DFT results

wurtzite AlN (No. 186) by r2SCANh => calculated minimum direct band gap 5.646 eV [experimental value: band gap = 6.0 eV (wurtzite, 300 K)]